Computed values

Within crystal optics for second-harmonic generation (r2SCAN's bands, shifted to HSE06's gap), tetragonal Ag₂HgI₄ (wavelength: 1550) is found to have a refractive-index anisotropy at 1550 nm of 0.012 and a shortest phase-matched second-harmonic wavelength of 1797 nm.